r²SCAN+D3(BJ) gives Cl1 H3 O1 (R3m) a theoretical band gap E_g of 5.99 eV.
vdW-DF3-opt2 gives Ba3 P4 Zn2 (C2/m) a theoretical band gap E_g of 0.00 eV.